First-principles data

Task: estimate the HSE03 result for AlGa3Sb2As2 [Fmm2] (remark: doubtful: it includes the strain energy of another functional's geometry).
Answer: mixing enthalpy with respect to P-4m2 Al2SbAs and P-4m2 Ga2SbAs 1.901 meV per atom